First-principles data

Formula; Space group; Method; Remark; Result
CdHgTe₂; #122; LDA; doubtful: the k-mesh, or the interpolation on it, may be too coarse; "isotropic shear modulus μ (Hill approximation) 11.97 GPa; VRH Young's modulus 33.22 GPa; stiffness matrix element C11 58.18 GPa; stiffness matrix element C12 44.26 GPa; stiffness matrix element C13 44.17 GPa; stiffness matrix element C33 59.24 GPa"
Mo₂Si₆W; #21; PET-OMAD-S (machine-learned potential); -; formation energy -0.5 eV/atom